Formula & Space group & System & Theory & Remark & Result \\
\hline
monoclinic Sn$_3$Si$_5$ (tin silicide) & #6 & at the lattice parameters of Ge$_3$Si$_5$ & PBE & - & near-Fermi-level density of states (DOS, window half-width ≈ 0.4 eV) 0.275 states/eV per atom \\
hexagonal Au$_2$V$_3$S$_6$Te & #189 & at the lattice parameters of Ag$_2$V$_3$S$_6$Te & PBEsol & doubtful: the average over energy may be far from the value at the Fermi level itself, and can even change the other way & near-Fermi-level density of states (DOS, window half-width ≈ 0.4 eV) 0.415 states/eV per atom \\
Li6CdIn5 & P3m1 & -2.4% biaxial strain in the (0001) plane & PBE & doubtful & near-Fermi-level density of states (DOS, window half-width ≈ 0.4 eV) 0.134 states/eV per atom \\
TiNbCo4 & Pmma & +2.4% biaxial strain in the (010) plane, other dimensions held & PBEsol & - & near-Fermi-level density of states (DOS, window half-width ≈ 0.4 eV) 1.515 states/eV per atom; spin polarization P close to the Fermi level -16.31 %; largest atomic spin magnetic moment 0.673 Bohr magnetons; strain energy E$_s$ 21.27 meV per atom; mean in-plane normal stress in the tension-positive convention 11.30 GPa \\
hexagonal FeSe (iron selenide) & #194 & ferromagnetic configuration & PBE & - & near-Fermi-level density of states (DOS, window half-width ≈ 0.4 eV) 0.994 states/eV per atom; spin polarization P close to the Fermi level -36.80 %; largest atomic spin magnetic moment 2.194 Bohr magnetons \\
monoclinic WMn$_3$Co$_4$P$_4$ (tungsten manganese cobalt phosphide) & #6 & (100) biaxial strain, ε = +2.25% & r²SCAN & - & near-Fermi-level density of states (DOS, window half-width ≈ 0.4 eV) 0.432 states/eV per atom; spin polarization P close to the Fermi level -7.44 %; largest atomic spin magnetic moment 3.454 Bohr magnetons \\
orthorhombic HfCo$_5$NiGe$_6$ (hafnium cobalt nickel germanide) & #35 & P = 10 GPa & WC & - & near-Fermi-level density of states (DOS, window half-width ≈ 0.4 eV) 0.677 states/eV per atom; largest atomic spin magnetic moment 0.000 Bohr magnetons \\
tetragonal Ta-W-Ru compound Ta$_2$WRu$_9$ & #123 & (001) biaxial strain, ε = -0.5% & PBEsol & - & near-Fermi-level density of states (DOS, window half-width ≈ 0.4 eV) 1.004 states/eV per atom; strain energy E$_s$ 1.039 meV per atom; mean in-plane normal stress in the tension-positive convention -2.475 GPa \\